First-principles data

formula; space group; case; method; result
Al2Mg2S5; P-3m1, trigonal; lithium at the magnesium position; DD-RSH-CAM; "transition level above valence band (+1/-1) 0.96 eV; transition level below conduction band (+1/-1) 2.71 eV"
Ba3Sc4O9; R-3m; (01-12) surface, ending in BaO over O, from the bulk band edges; r2SCAN; electron affinity 0.28 eV